Calculated properties

We ran DFT-HSE06 on the Si$_\text{Hf}$-Lu$_\text{Hf}$ associate in monoclinic HfO$_{2}$ (No. 14) (charge 0, spin 1/2, about C1 symmetry, nucleus: Hf with 7 O at 2.02 to 2.27 Å, 2.12 Å from the atom with the most spin) (remark: a lower, rearranged state exists; the isotropic part lacks core polarization) and found that its ¹⁷⁷Hf A-tensor eigenvalue of smallest magnitude is -20.6 MHz, its ¹⁷⁷Hf HFC principal value A$_{ii}$ (second largest in magnitude) is -22.1 MHz and its principal component of A(¹⁷⁷Hf) with the largest absolute value is -23.6 MHz.
We ran r²SCAN with a full core hole on an O atom (neighbours In at 2.09 Å (which has 4 O), In at 2.22 Å (6 O), In at 2.24 Å (6 O), In at 2.45 Å (6 O)) in amorphous In2O3 (defect-free, quenched sample 7, 1 eV broadening, energy scale calibrated to ZnO's measured peak) (remark: such values missed their lab check; a learned potential made the glass) and found that its O K-edge absorption onset at a cross section of 0.25 Mb is 531.32 eV, its O K-edge XAS centroid (528–548 eV) is 537.89 eV, its O K-edge NEXAFS peak position (1st of 2) is 533.6 eV and its O K-edge absorption peak energy (2nd of 2 peaks) is 538.4 eV.
We ran LAK with a full core hole on r²SCAN geometries on an O atom (neighbours Zn at 2.03 Å (which has 4 O), In at 2.15 Å (5 O), In at 2.28 Å (5 O), In at 2.32 Å (5 O); 2.6 Å from the defect) at an O vacancy (charge +2; the missing O was bonded to 4 In and 1 Zn; nearest metals Zn at 2.2 Å, In at 2.5 Å, In at 2.6 Å, In at 2.7 Å and In at 2.8 Å) in amorphous In-Zn-O with In:Zn = 5:1 (remark: such values missed their lab check; a learned potential made the glass) and found that its shift in the O K-edge absorption threshold with respect to the same atom without the defect is -0.21 eV and its O K-edge NEXAFS centroid shift referenced to the same atom without the defect is 0.04 eV.
We ran HSE06 on r²SCAN geometries on an O atom (bonded to 4 In; 3.73 Å from the defect) at an O vacancy (charge +2; the missing O was bonded to 2 In and 2 Zn; nearest metals Zn at 2.1 Å, In at 2.3 Å, Zn at 2.5 Å, In at 3.0 Å and In at 3.6 Å) in amorphous In-Zn-O with In:Zn = 1:1 (remark: such values missed their lab check; a learned potential made the glass; includes a lasting rearrangement of the glass) and found that its C_Q(¹⁷O) is -2.70 MHz.